Relaxed structures from a DFT study of these cases:
- N on O's site with added H near the interface of amorphous SiO2 on amorphous InGaZnO4
- N on O's site near the interface of amorphous SiO2 on amorphous InGaZnO4

They can include metastable forms and reference structures, such as a clean host or a free molecule. Learned potentials proposed many of the starting structures, and made any amorphous part.

A periodic cell (Ga20HIn20NO149Si35Zn20, charge +3, net moment 1 μB), relaxed in r2SCAN:
246
Lattice="11 0 0 0 11 0 0 0 26.3236" pbc="T T T"
O 6.832 4.497 0.022
Si 9.331 10.077 0.136
O 7.66 10.048 0.221
O 4.618 10.253 0.256
O 6.675 1.861 0.407
Zn 0.5 5.72 0.522
O 9.871 0.553 0.604
Zn 8.713 2.137 0.586
O 1.946 2.378 0.644
O 4.567 3.696 0.594
O 1.636 7.387 0.571
Ga 6.21 0.133 0.736
O 1.87 10.283 0.718
In 5.406 5.777 0.951
O 9.599 5.961 1.02
O 6.697 7.446 1.143
O 10.02 9.005 1.151
In 0.796 0.853 1.575
Zn 2.932 3.634 1.858
In 8.674 7.522 1.904
Ga 0.982 8.692 1.86
O 9.036 3.228 2.133
O 1.113 4.696 2.176
O 6.068 10.834 2.53
Zn 4.567 9.544 2.627
O 4.333 5.487 2.701
Ga 10.651 3.691 2.835
O 2.775 8.653 2.818
O 0.042 7.502 3.08
O 0.618 10.27 3.106
O 0.398 2.046 3.232
O 6.042 2.934 3.164
O 3.513 0.165 3.271
O 3.301 2.604 3.491
Zn 7.883 2.577 3.501
O 8.22 8.588 3.643
Zn 3.733 7.115 3.674
Ga 5.574 4.595 3.791
Zn 0.875 5.909 3.837
O 7.046 5.716 3.917
Zn 7.44 10.322 3.862
In 5.125 1.294 4.046
Ga 2.211 10.121 4.077
O 8.542 0.896 4.239
O 5.171 8.36 4.209
O 10.32 4.625 4.447
In 10.611 0.704 4.674
Zn 6.863 7.506 4.798
In 10.024 8.246 4.76
O 2.46 6.3 4.896
Ga 2.564 2.26 5.15
O 6.222 10.96 5.319
O 1.701 0.652 5.378
In 8.381 5.025 5.409
O 4.794 4.661 5.456
O 7.289 3.22 5.601
O 2.639 9.203 5.625
O 10.45 9.944 5.787
O 8.63 7.056 5.877
Zn 5.034 9.41 5.917
O 4.226 1.873 5.96
O 1.79 3.707 5.976
O 0.25 7.106 6.113
Ga 3.119 5.027 6.211
O 10.106 1.958 6.301
Zn 10.859 3.751 6.257
In 7.919 1.293 6.371
Ga 1.983 7.644 6.352
Ga 5.611 3.578 6.782
O 6.171 8.001 6.91
In 2.003 10.604 7.237
O 9.466 4.856 7.306
O 3.181 6.561 7.349
Ga 10.018 6.715 7.469
O 4.267 10.146 7.602
O 8.061 10.591 7.645
Ga 4.566 0.977 7.705
O 6.137 1.929 7.652
O 3.867 4.045 7.75
O 6.567 4.964 7.707
Zn 9.986 9.944 7.675
Zn 5.261 6.513 7.881
Ga 7.51 8.822 7.871
O 1.61 8.728 8.133
Zn 10.43 1.776 8.307
O 9.225 8.19 8.31
O 0.333 0.08 8.449
O 2.825 1.305 8.351
O 8.541 2.297 8.426
Ga 2.546 3.11 8.598
Ga 7.991 4.11 8.627
O 0.698 3.306 8.739
O 0.41 6.196 8.74
In 2.209 7.109 9.284
Ga 6.965 1.455 9.373
O 4.328 7.391 9.562
O 5.169 0.672 9.699
Ga 10.884 4.699 9.654
O 6.861 8.943 9.657
In 4.782 9.568 9.696
O 6.819 3.279 10.023
O 9.063 4.9 9.97
Zn 1.016 9.704 9.965
H 6.937 7.473 10.153
O 3.321 3.129 10.343
O 6.738 6.575 10.579
O 2.928 10.085 10.684
O 7.835 0.677 10.813
In 3.2 1.111 10.888
Zn 5.213 3.71 10.944
In 8.448 9.637 10.919
O 10.412 10.281 10.851
O 1.538 7.987 11.115
Ga 5.012 6.877 11.239
O 0.74 5.008 11.275
O 9.966 2.544 11.431
Ga 8.245 5.8 11.397
Zn 2.542 4.386 11.611
O 9.221 7.291 11.748
Ga 10.66 0.864 11.79
In 7.957 2.595 11.827
N 4.346 5.254 11.842
O 1.371 1.525 11.923
O 4.866 8.544 12.037
O 5.853 2.411 12.348
In 0.3 6.895 12.408
O 7.609 4.577 12.586
Zn 10.952 3.778 12.666
In 2.794 8.921 12.783
O 7.703 9.417 12.851
O 3.708 1.037 12.975
O 4.572 5.303 13.323
O 9.987 0.033 13.382
O 2.309 6.788 13.437
Si 5.189 1.43 13.513
O 6.039 0.055 13.642
O 2.262 4.092 13.551
O 10.342 5.44 13.617
Zn 8.681 7.906 13.623
Ga 5.861 9.155 13.568
Zn 8.002 0.143 13.832
O 10.602 8.392 13.759
O 1.465 10.266 13.777
In 1.927 1.721 13.997
O 8.239 2.097 14.028
Si 3.023 5.455 14.066
O 10.92 2.559 14.158
In 6.32 3.965 14.194
Si 10.926 9.918 14.172
O 6.709 7.693 14.395
O 4.145 9.168 14.511
O 5.204 2.372 14.797
Si 9.531 2.516 14.986
Si 9.862 5.424 15.168
O 8.749 6.63 15.362
O 9.126 4.016 15.472
O 6.443 5.288 15.645
O 3.417 5.581 15.602
Si 7.094 6.725 15.656
O 10.425 10.071 15.712
O 2.228 1.913 15.942
O 0.138 5.613 16.116
Si 4.109 9.608 16.108
O 9.716 1.549 16.252
O 5.428 10.524 16.282
O 7.927 10.738 16.448
O 2.786 10.416 16.527
Si 9.528 0 16.689
O 4.418 3.655 17.093
Si 3.63 5.045 17.129
O 6.746 7.405 17.069
O 4.29 8.352 17.087
Si 2.517 0.913 17.152
Si 6.543 0.127 17.27
O 6.334 1.725 17.433
O 2.129 4.914 17.737
Si 0.61 5.473 17.658
Si 5.343 7.435 17.908
O 3.816 1.325 18.045
Si 4.979 2.45 17.997
O 4.562 6.03 18.019
O 1.266 0.885 18.166
O 9.932 10.725 18.21
O 0.555 6.971 18.271
O 10.584 4.511 18.459
O 6.507 10.464 18.745
Si 10.947 0.687 19.052
O 10.091 2.041 19.263
O 5.792 8.017 19.356
O 5.343 3.041 19.463
O 2.596 8.04 19.604
Si 10.343 3.55 19.741
Si 1.122 7.371 19.721
Si 5.884 9.549 19.925
O 4.343 9.895 20.302
O 3.139 4.118 20.424
O 0.342 0.051 20.469
O 0.149 8.426 20.463
O 1.248 6.032 20.609
O 0.667 3.497 20.66
Si 4.7 3.845 20.694
O 9.094 4.077 20.653
O 5.365 5.312 20.933
Si 3.334 8.764 20.86
Si 1.754 4.585 21.087
Si 0.63 9.722 21.323
O 6.695 9.723 21.307
O 4.057 7.6 21.749
O 2.192 9.525 21.716
O 4.863 2.978 22.052
Si 5.034 6.366 22.114
Si 8.774 3.952 22.23
O 7.455 3.076 22.517
O 6.457 6.977 22.555
O 1.896 4.671 22.694
O 10.835 9.831 22.708
Si 6.74 10.371 22.806
O 6.047 0.828 22.864
O 8.9 8.063 22.91
Si 6.048 2.425 22.991
O 10.088 3.359 22.965
O 8.563 5.408 22.972
O 8.323 10.631 23.092
Si 7.89 6.862 23.247
O 4.359 5.509 23.353
Si 9.442 9.52 23.403
Si 2.914 4.973 23.889
O 6.087 9.44 23.95
O 5.719 2.857 24.531
Si 10.514 3.342 24.521
O 0.672 2.223 24.717
O 2.934 3.583 24.762
O 2.358 6.218 24.791
O 7.663 6.867 24.874
O 9.734 9.568 24.996
O 2.929 0.811 25.133
O 2.857 8.985 25.082
O 10.87 4.807 25.174
Si 2.173 2.266 25.345
O 9.088 3.064 25.301
In 6.253 8.366 25.627
In 8.702 5.178 25.678
Si 2.798 7.476 25.712
Si 3.071 10.378 25.918
Si 5.875 3.177 26.097
O 4.367 7.217 26.153

A periodic cell (Ga20HIn20NO149Si35Zn20), relaxed in r2SCAN:
246
Lattice="11 0 0 0 11 0 0 0 26.3236" pbc="T T T"
O 4.763 10.312 0.029
Si 9.321 10.088 0.109
O 7.628 9.988 0.167
O 9.774 0.561 0.433
O 6.729 1.911 0.408
O 1.547 7.493 0.513
Zn 8.85 2.158 0.617
O 4.64 3.768 0.569
Zn 0.456 5.792 0.585
Ga 6.284 0.174 0.714
O 2.157 2.52 0.714
O 2.117 10.452 0.797
In 5.41 5.818 0.928
O 9.552 6.037 0.991
O 6.66 7.481 1.151
O 9.998 9.046 1.179
In 8.646 7.572 1.926
Ga 0.915 8.725 1.91
Zn 3.002 3.9 1.963
In 1.894 1.016 2.183
O 9.056 3.252 2.181
O 1.067 4.748 2.192
O 6.052 10.798 2.473
O 4.309 5.432 2.67
Zn 4.61 9.395 2.691
O 2.699 8.472 2.83
Ga 10.695 3.631 2.873
O 6.011 2.882 3.138
O 10.945 7.483 3.089
O 0.731 10.264 3.123
O 0.467 2.039 3.339
O 3.509 10.94 3.318
O 3.148 2.545 3.403
Zn 7.866 2.522 3.479
Zn 3.663 7.014 3.748
O 8.177 8.575 3.686
Ga 5.572 4.547 3.774
Zn 7.412 10.316 3.841
O 7.036 5.666 3.899
Zn 0.801 5.919 3.909
In 5.033 1.239 3.962
O 8.572 0.846 4.205
O 5.139 8.245 4.235
Ga 2.239 9.863 4.155
O 10.36 4.547 4.506
In 10.643 0.623 4.657
In 9.976 8.194 4.809
O 2.419 6.146 4.918
Zn 6.847 7.44 4.864
Ga 2.539 2.228 5.128
O 6.172 10.937 5.244
O 1.758 0.568 5.372
O 4.784 4.629 5.435
In 8.405 4.968 5.384
O 7.301 3.172 5.541
O 2.646 9.014 5.704
O 10.639 9.848 5.771
O 4.257 1.935 5.859
O 8.611 6.979 5.864
Zn 5.047 9.363 5.925
O 0.206 7.013 6.126
O 1.848 3.577 6.212
In 7.914 1.256 6.329
O 10.098 1.87 6.311
Ga 3.15 4.973 6.258
Zn 10.865 3.666 6.352
Ga 1.911 7.533 6.533
Ga 5.638 3.529 6.705
O 6.253 7.998 6.873
In 1.98 10.487 7.237
O 9.439 4.792 7.302
O 3.031 6.374 7.422
O 8.207 10.505 7.387
Ga 10.014 6.638 7.527
O 4.255 10.219 7.5
Ga 4.477 1.047 7.592
O 6.14 1.853 7.574
O 6.617 4.921 7.611
Zn 10.05 9.829 7.634
O 3.993 3.865 7.854
Ga 7.531 8.865 7.871
O 2.716 1.278 8.146
Zn 5.722 6.611 8.227
O 1.623 8.611 8.21
Zn 10.344 1.653 8.335
O 9.213 8.137 8.301
O 8.474 2.233 8.467
Ga 2.379 3.041 8.456
O 0.317 10.992 8.479
Ga 7.972 4.053 8.595
O 0.534 3.267 8.69
O 0.357 6.178 8.811
O 4.441 7.74 9.287
Ga 6.794 1.501 9.389
In 2.349 6.895 9.417
O 6.844 9.238 9.555
In 4.745 9.718 9.609
O 5.002 0.801 9.651
Ga 10.812 4.673 9.677
Zn 4.779 4.169 9.838
O 6.584 3.344 9.91
O 8.974 4.835 9.967
Zn 0.932 9.607 9.969
O 3.036 3.035 10.246
O 6.513 6.353 10.292
N 3.634 5.608 10.608
O 2.872 10.121 10.712
O 7.641 0.722 10.855
In 8.341 9.646 10.908
O 10.305 10.296 10.86
In 3.103 1.137 10.953
Ga 4.9 6.914 10.98
O 1.422 8.011 11.121
Ga 7.995 5.861 11.219
O 0.57 4.951 11.346
O 9.776 2.491 11.445
Zn 2.492 4.419 11.562
In 7.744 2.708 11.731
O 9.054 7.286 11.689
Ga 10.562 0.86 11.822
O 1.254 1.546 11.993
O 4.788 8.476 12.031
O 5.764 2.508 12.438
In 0.179 6.893 12.356
Zn 10.635 3.802 12.611
O 7.609 4.66 12.584
In 2.712 8.909 12.699
O 7.606 9.409 12.875
O 3.616 1.092 13.031
O 9.91 0.042 13.423
O 2.217 6.829 13.447
Si 5.112 1.478 13.544
O 2.49 4.134 13.51
O 4.651 5.639 13.456
Ga 5.776 9.163 13.5
O 5.949 0.081 13.616
Zn 8.56 7.844 13.552
Zn 7.914 0.223 13.702
O 10.282 5.482 13.663
O 10.448 8.374 13.736
H 5.16 6.386 13.84
O 1.382 10.168 13.755
In 1.893 1.962 13.984
O 8.18 2.146 14.049
In 6.207 3.974 14.088
Si 3.051 5.573 14.05
O 10.855 2.677 14.167
Si 10.849 9.883 14.156
O 6.521 7.579 14.346
O 4.096 9.185 14.494
O 5.115 2.383 14.862
Si 9.465 2.559 14.993
Si 9.788 5.458 15.193
O 8.659 6.661 15.373
O 9.085 4.046 15.546
O 6.414 5.223 15.637
O 3.264 5.67 15.643
Si 7.01 6.683 15.636
O 10.388 10.05 15.72
O 2.107 1.994 15.963
Si 4.061 9.664 16.063
O 9.705 1.562 16.238
O 0.045 5.683 16.167
O 5.389 10.563 16.269
O 2.749 10.492 16.485
O 7.896 10.764 16.466
Si 9.501 0.014 16.662
O 6.645 7.4 17.031
Si 2.467 0.973 17.127
O 4.353 3.73 17.103
Si 3.535 5.102 17.134
O 4.215 8.426 17.081
Si 6.507 0.179 17.238
O 6.302 1.778 17.398
Si 0.543 5.514 17.685
O 2.05 4.925 17.78
Si 5.257 7.489 17.883
O 3.782 1.381 18.006
Si 4.944 2.502 17.952
O 4.453 6.1 18.03
O 1.259 0.903 18.201
O 9.908 10.761 18.196
O 0.526 7.014 18.304
O 10.519 4.566 18.51
O 6.461 10.535 18.724
Si 10.918 0.706 19.05
O 10.08 2.071 19.286
O 5.745 8.08 19.318
O 5.336 3.06 19.43
O 2.582 8.12 19.6
Si 1.135 7.4 19.736
Si 10.317 3.58 19.775
Si 5.866 9.606 19.898
O 4.338 9.96 20.323
O 3.118 4.023 20.44
O 0.287 0.048 20.47
O 0.151 8.417 20.516
O 1.332 6.049 20.588
O 0.645 3.537 20.684
Si 4.697 3.837 20.678
O 9.085 4.098 20.711
O 5.282 5.341 20.871
Si 3.327 8.825 20.863
Si 1.769 4.59 21.098
O 6.724 9.774 21.248
Si 0.61 9.74 21.346
O 4.052 7.648 21.727
O 2.183 9.582 21.72
O 4.941 2.995 22.035
Si 5.023 6.399 22.068
Si 8.806 3.959 22.298
O 6.487 6.961 22.415
O 7.52 3.03 22.554
O 1.921 4.721 22.694
O 10.827 9.837 22.733
Si 6.748 10.357 22.78
O 6.062 0.82 22.877
O 8.906 8.039 22.851
Si 6.089 2.419 23.009
O 10.147 3.415 23.012
O 8.535 5.407 23.036
O 8.327 10.603 23.101
Si 7.853 6.886 23.231
O 4.379 5.564 23.329
Si 9.434 9.478 23.42
O 6.087 9.348 23.831
Si 2.926 5.066 23.896
O 5.754 2.875 24.529
Si 10.569 3.436 24.582
O 2.37 6.354 24.723
O 0.742 2.351 24.808
O 2.974 3.703 24.784
O 7.575 6.93 24.837
O 9.7 9.423 25.002
O 2.998 0.932 25.108
O 2.835 9.092 25.066
O 10.909 4.929 25.17
O 9.138 3.169 25.338
Si 2.25 2.374 25.422
In 8.707 5.27 25.638
In 6.19 8.465 25.648
Si 2.753 7.585 25.709
Si 3.159 10.486 25.88
Si 5.943 3.221 26.097
O 4.307 7.296 26.193
O 6.873 4.562 26.304

A periodic cell (Ga20HIn20NO149Si35Zn20), relaxed in r2SCAN:
246
Lattice="11 0 0 0 11 0 0 0 26.3236" pbc="T T T"
O 4.753 10.303 0.038
Si 9.32 10.09 0.11
O 7.627 9.984 0.172
O 6.726 1.906 0.402
O 9.771 0.559 0.456
O 1.538 7.484 0.502
Zn 8.843 2.158 0.609
O 4.639 3.762 0.56
Zn 0.449 5.784 0.579
Ga 6.278 0.171 0.709
O 2.147 2.52 0.705
O 2.103 10.448 0.788
In 5.4 5.812 0.917
O 9.543 6.027 0.98
O 6.646 7.477 1.143
O 9.996 9.035 1.169
In 8.634 7.567 1.903
Ga 0.898 8.714 1.898
Zn 2.986 3.893 1.957
In 1.869 1.013 2.169
O 9.038 3.25 2.179
O 1.051 4.741 2.193
O 6.036 10.804 2.469
O 4.287 5.426 2.66
Zn 4.587 9.395 2.658
O 2.679 8.464 2.816
Ga 10.679 3.625 2.868
O 5.999 2.874 3.139
O 10.933 7.468 3.078
O 0.705 10.252 3.116
O 0.444 2.029 3.331
O 3.491 10.935 3.304
O 3.126 2.535 3.397
Zn 7.849 2.516 3.475
Zn 3.643 7.011 3.735
O 8.164 8.58 3.657
Ga 5.549 4.539 3.76
Zn 7.403 10.32 3.822
O 7.01 5.66 3.879
Zn 0.779 5.907 3.914
In 5.011 1.236 3.956
Ga 2.221 9.86 4.137
O 8.546 0.853 4.215
O 5.117 8.251 4.207
O 10.339 4.531 4.508
In 10.616 0.62 4.651
Zn 6.833 7.447 4.817
In 9.964 8.187 4.788
O 2.402 6.139 4.923
Ga 2.51 2.203 5.12
O 6.175 10.946 5.244
O 1.719 0.546 5.363
O 4.758 4.607 5.42
In 8.388 4.969 5.358
O 7.277 3.182 5.57
O 2.623 9.014 5.685
O 8.595 6.978 5.826
O 10.535 9.856 5.77
O 4.221 1.897 5.85
Zn 5.04 9.387 5.896
O 0.218 7.013 6.106
O 1.795 3.565 6.174
Ga 3.115 4.931 6.237
In 7.879 1.234 6.35
O 10.057 1.837 6.328
Zn 10.814 3.636 6.368
Ga 1.934 7.518 6.522
Ga 5.62 3.535 6.705
O 6.212 7.996 6.819
In 1.958 10.463 7.234
O 9.393 4.803 7.296
O 3.203 6.415 7.359
Ga 10.038 6.62 7.508
O 4.248 10.172 7.507
O 8.096 10.496 7.515
Ga 4.46 0.997 7.591
O 6.088 1.869 7.579
Zn 9.977 9.84 7.634
O 6.487 4.968 7.667
O 3.91 3.858 7.819
Zn 5.233 6.634 7.905
Ga 7.498 8.774 7.88
O 2.696 1.246 8.118
O 1.637 8.572 8.188
O 9.212 8.104 8.265
Zn 10.294 1.636 8.366
O 8.432 2.281 8.454
Ga 2.338 2.994 8.461
O 0.284 10.963 8.463
Ga 7.908 4.108 8.604
O 0.497 3.242 8.687
O 0.425 6.123 8.736
Ga 6.762 1.554 9.38
In 2.381 6.928 9.442
O 4.456 7.676 9.372
O 5.015 0.727 9.648
O 6.883 8.973 9.645
Ga 10.799 4.68 9.662
In 4.747 9.639 9.667
Zn 4.747 4.159 9.778
O 6.559 3.388 9.924
O 8.951 4.918 9.943
Zn 0.936 9.622 9.988
O 3.047 2.98 10.219
H 6.677 7.466 10.327
N 3.591 5.551 10.561
O 2.855 10.123 10.718
O 7.626 0.736 10.789
O 6.533 6.585 10.783
In 8.373 9.743 10.882
O 10.336 10.354 10.873
In 3.152 1.119 11.005
O 1.419 8.016 11.117
O 0.548 4.944 11.328
Ga 8.136 5.83 11.374
O 9.78 2.485 11.45
Zn 2.45 4.348 11.527
Ga 4.75 6.692 11.457
O 9.153 7.286 11.735
In 7.748 2.634 11.819
Ga 10.61 0.885 11.891
O 1.294 1.587 12.022
O 4.747 8.498 12.063
O 5.742 2.478 12.393
In 0.223 6.887 12.406
Zn 10.653 3.792 12.625
O 7.614 4.6 12.604
In 2.714 8.945 12.735
O 7.604 9.475 12.794
O 3.636 1.069 13.078
O 4.623 5.706 13.204
O 2.231 6.852 13.426
O 9.941 0.018 13.453
O 2.473 4.153 13.481
Ga 5.778 9.171 13.528
Si 5.136 1.497 13.567
Zn 8.586 7.946 13.559
O 5.966 0.099 13.694
O 10.268 5.46 13.658
Zn 7.936 0.172 13.803
O 10.482 8.371 13.788
O 1.408 10.18 13.788
In 1.944 2.029 14.02
O 8.234 2.081 14.032
In 5.986 4.175 13.958
Si 3.137 5.598 13.951
O 10.878 2.655 14.17
Si 10.883 9.88 14.2
O 6.719 7.764 14.404
O 4.106 9.191 14.531
O 5.109 2.487 14.821
Si 9.481 2.539 14.995
Si 9.793 5.436 15.202
O 8.701 6.637 15.437
O 3.402 5.625 15.545
O 9.104 4.018 15.551
O 6.398 5.299 15.561
Si 7.05 6.73 15.632
O 10.425 10.045 15.762
O 2.131 2.013 16
O 0.085 5.654 16.134
Si 4.074 9.672 16.094
O 9.729 1.555 16.252
O 5.396 10.58 16.294
O 2.762 10.502 16.519
O 7.918 10.758 16.459
Si 9.522 0.013 16.683
O 6.677 7.411 17.048
O 4.409 3.723 17.095
Si 3.603 5.101 17.065
O 4.238 8.442 17.117
Si 6.533 0.171 17.249
Si 2.486 0.985 17.158
O 6.332 1.77 17.411
Si 0.596 5.51 17.647
O 2.11 4.943 17.699
Si 5.289 7.487 17.886
O 3.804 1.393 18.033
Si 4.979 2.504 17.959
O 4.489 6.095 17.997
O 1.273 0.911 18.228
O 9.912 10.768 18.222
O 0.57 7.008 18.274
O 10.587 4.562 18.495
O 6.501 10.515 18.73
Si 10.926 0.717 19.068
O 10.086 2.081 19.295
O 5.764 8.062 19.336
O 5.373 3.068 19.435
O 2.61 8.115 19.593
Si 1.16 7.399 19.712
Si 10.346 3.592 19.765
Si 5.892 9.592 19.901
O 4.364 9.958 20.324
O 3.134 4.027 20.417
O 0.286 0.057 20.49
O 0.175 8.421 20.488
O 1.345 6.048 20.57
O 0.664 3.533 20.687
Si 4.711 3.844 20.67
O 9.114 4.13 20.696
O 5.29 5.348 20.875
Si 3.346 8.826 20.857
Si 1.789 4.592 21.082
Si 0.625 9.736 21.337
O 6.746 9.765 21.254
O 4.058 7.652 21.738
O 2.199 9.587 21.707
O 4.941 3.003 22.032
Si 5.031 6.404 22.071
Si 8.818 3.973 22.278
O 6.493 6.97 22.419
O 7.525 3.05 22.526
O 1.944 4.726 22.678
O 10.849 9.812 22.731
Si 6.768 10.365 22.775
O 6.084 0.83 22.858
O 8.914 8.044 22.854
Si 6.1 2.429 22.992
O 10.149 3.416 23.002
O 8.544 5.414 23.035
O 8.349 10.612 23.093
Si 7.861 6.891 23.23
O 4.395 5.569 23.338
Si 9.449 9.482 23.415
O 6.102 9.37 23.838
Si 2.937 5.064 23.889
O 5.769 2.877 24.516
Si 10.569 3.429 24.571
O 2.369 6.348 24.715
O 0.743 2.344 24.796
O 2.976 3.699 24.776
O 7.58 6.932 24.836
O 9.707 9.44 25
O 3 0.93 25.106
O 2.829 9.088 25.062
O 10.908 4.92 25.166
O 9.137 3.158 25.328
Si 2.249 2.373 25.412
In 8.705 5.261 25.621
In 6.187 8.461 25.639
Si 2.746 7.58 25.701
Si 3.152 10.481 25.877
Si 5.944 3.219 26.086
O 4.3 7.295 26.189
O 6.873 4.559 26.301

A periodic cell (Ga20HIn20NO149Si35Zn20), relaxed in r2SCAN:
246
Lattice="11 0 0 0 11 0 0 0 26.3236" pbc="T T T"
O 4.762 10.299 0.028
Si 9.317 10.074 0.098
O 7.624 9.969 0.162
O 9.766 0.547 0.424
O 6.724 1.895 0.409
O 1.538 7.483 0.505
Zn 8.848 2.144 0.599
O 4.638 3.752 0.572
Zn 0.447 5.782 0.575
Ga 6.281 0.157 0.715
O 2.163 2.505 0.719
O 2.124 10.441 0.802
In 5.396 5.802 0.932
O 9.543 6.032 0.978
O 6.635 7.475 1.147
O 9.991 9.034 1.173
In 8.624 7.564 1.899
Ga 0.911 8.71 1.9
Zn 2.996 3.881 1.975
In 1.907 1.001 2.193
O 9.046 3.255 2.156
O 1.059 4.731 2.179
O 6.052 10.776 2.476
O 4.298 5.412 2.679
Zn 4.616 9.368 2.691
O 2.721 8.45 2.813
Ga 10.689 3.609 2.853
O 10.954 7.469 3.082
O 0.735 10.243 3.115
O 6.001 2.853 3.152
O 0.447 2.012 3.303
O 3.521 10.916 3.346
O 3.142 2.525 3.427
Zn 7.858 2.504 3.439
O 8.153 8.544 3.666
Ga 5.553 4.519 3.784
Zn 3.65 6.995 3.768
Zn 7.455 10.312 3.805
O 7.021 5.63 3.893
Zn 0.793 5.894 3.891
In 5.044 1.211 3.998
Ga 2.236 9.828 4.139
O 8.575 0.859 4.183
O 5.136 8.224 4.261
O 10.358 4.514 4.497
In 10.642 0.619 4.647
In 9.948 8.161 4.787
O 2.402 6.104 4.919
Zn 6.837 7.398 4.875
Ga 2.566 2.195 5.162
O 6.245 10.928 5.249
O 1.737 0.555 5.382
O 4.772 4.593 5.445
In 8.401 4.927 5.366
O 7.271 3.155 5.584
O 2.525 8.963 5.686
O 10.494 9.852 5.742
O 8.581 6.939 5.845
O 4.268 1.879 5.903
Zn 5.133 9.367 5.904
O 0.151 6.979 6.109
In 7.908 1.234 6.331
O 10.08 1.858 6.306
O 1.852 3.533 6.253
Zn 10.862 3.648 6.346
Ga 3.147 4.957 6.274
Ga 1.843 7.488 6.527
Ga 5.618 3.492 6.731
O 6.263 7.966 6.932
In 2.017 10.466 7.23
O 9.423 4.764 7.294
O 2.95 6.348 7.435
O 4.215 10.149 7.404
Ga 9.974 6.615 7.522
O 8.169 10.552 7.527
O 6.135 1.821 7.622
Zn 10.037 9.836 7.628
Ga 4.523 0.926 7.676
O 6.582 4.908 7.68
O 3.983 3.864 7.847
Ga 7.517 8.876 7.902
O 2.765 1.231 8.238
H 4.183 8.44 8.179
O 1.596 8.599 8.216
Zn 10.352 1.643 8.329
O 9.206 8.136 8.284
Ga 2.382 3.01 8.433
Zn 5.803 6.597 8.428
O 0.338 10.987 8.435
O 8.491 2.224 8.491
Ga 7.963 4.026 8.603
O 0.539 3.251 8.708
O 0.325 6.171 8.8
O 4.367 7.941 8.998
Ga 6.846 1.466 9.42
In 2.303 6.914 9.429
O 6.908 9.115 9.646
O 5.07 0.665 9.688
Ga 10.784 4.664 9.67
Zn 4.786 4.181 9.771
O 6.588 3.32 9.92
O 8.94 4.901 9.942
Zn 0.952 9.614 9.95
In 4.932 9.619 10.138
O 3.081 3.046 10.225
N 3.63 5.669 10.514
O 6.368 6.375 10.458
O 2.921 10.106 10.826
O 10.361 10.346 10.825
O 7.686 0.704 10.905
In 3.103 1.145 10.933
In 8.453 9.594 10.919
O 1.401 8.033 11.118
Ga 7.978 5.911 11.215
O 0.561 4.978 11.323
O 9.784 2.551 11.411
Zn 2.482 4.435 11.488
Ga 4.868 6.554 11.573
O 9.043 7.341 11.667
Ga 10.569 0.915 11.798
In 7.75 2.743 11.762
O 1.264 1.584 11.96
O 4.818 8.442 12.033
O 5.756 2.535 12.401
In 0.169 6.904 12.353
Zn 10.659 3.828 12.615
O 7.58 4.713 12.568
In 2.68 8.931 12.748
O 7.59 9.451 12.822
O 3.615 1.135 13.016
O 4.637 5.673 13.251
O 9.918 0.059 13.373
O 2.457 4.167 13.444
O 2.236 6.855 13.41
Si 5.112 1.528 13.53
O 5.925 0.112 13.603
Zn 7.902 0.26 13.565
O 10.254 5.503 13.645
Zn 8.551 7.901 13.579
Ga 5.79 9.185 13.557
O 10.442 8.402 13.706
O 1.377 10.2 13.778
In 1.912 2.021 13.965
O 8.207 2.137 13.982
In 6.053 4.138 13.997
Si 3.116 5.592 13.955
O 10.861 2.677 14.149
Si 10.836 9.913 14.137
O 6.66 7.729 14.408
O 4.089 9.198 14.493
O 5.105 2.468 14.822
Si 9.457 2.552 14.96
Si 9.777 5.452 15.188
O 8.678 6.655 15.423
O 9.082 4.035 15.519
O 3.366 5.625 15.548
O 6.397 5.28 15.602
Si 7.024 6.723 15.648
O 10.354 10.053 15.692
O 2.125 2.016 15.946
O 0.059 5.657 16.136
Si 4.053 9.68 16.067
O 9.68 1.557 16.209
O 5.38 10.582 16.254
O 2.74 10.506 16.485
O 7.885 10.742 16.497
Si 9.482 0.014 16.65
Si 2.47 0.997 17.115
O 4.392 3.732 17.092
Si 3.573 5.1 17.067
O 6.653 7.412 17.059
O 4.216 8.444 17.082
Si 6.498 0.174 17.242
O 6.311 1.775 17.396
Si 0.568 5.497 17.649
O 2.081 4.927 17.698
Si 4.959 2.505 17.948
Si 5.254 7.496 17.881
O 3.786 1.392 17.997
O 4.449 6.108 17.994
O 1.26 0.943 18.186
O 9.926 10.76 18.174
O 0.546 6.993 18.28
O 10.56 4.545 18.493
O 6.42 10.532 18.728
Si 10.924 0.709 19.033
O 10.072 2.062 19.287
O 5.714 8.075 19.332
O 5.346 3.054 19.431
O 2.582 8.107 19.6
Si 1.135 7.382 19.719
Si 10.327 3.572 19.763
Si 5.843 9.602 19.906
O 4.319 9.957 20.349
O 0.302 0.032 20.442
O 3.116 4.008 20.426
O 0.143 8.399 20.492
O 1.328 6.031 20.574
O 0.647 3.518 20.684
Si 4.695 3.83 20.672
O 9.097 4.104 20.698
O 5.27 5.338 20.867
Si 3.313 8.81 20.872
Si 1.77 4.575 21.089
O 6.714 9.771 21.249
Si 0.597 9.723 21.325
O 4.038 7.636 21.74
O 2.161 9.555 21.727
O 4.938 2.995 22.035
Si 5.015 6.39 22.069
Si 8.808 3.952 22.283
O 6.479 6.953 22.412
O 7.521 3.021 22.535
O 1.926 4.709 22.685
O 10.8 9.835 22.703
O 8.896 8.029 22.846
Si 6.73 10.351 22.781
O 6.052 0.818 22.878
Si 6.089 2.417 23.003
O 10.147 3.406 23.002
O 8.529 5.396 23.032
O 8.307 10.592 23.114
Si 7.846 6.874 23.226
O 4.38 5.554 23.334
Si 9.421 9.469 23.412
O 6.06 9.341 23.827
Si 2.924 5.055 23.893
O 5.764 2.876 24.525
Si 10.565 3.426 24.573
O 2.359 6.344 24.714
O 0.739 2.343 24.814
O 2.969 3.695 24.787
O 7.566 6.919 24.833
O 9.703 9.411 24.992
O 2.995 0.922 25.108
O 2.83 9.082 25.066
O 10.9 4.919 25.163
O 9.13 3.157 25.323
Si 2.248 2.365 25.425
In 8.698 5.255 25.627
In 6.172 8.45 25.637
Si 2.744 7.573 25.702
Si 3.158 10.475 25.88
Si 5.942 3.21 26.097
O 4.296 7.277 26.187
O 6.87 4.55 26.315
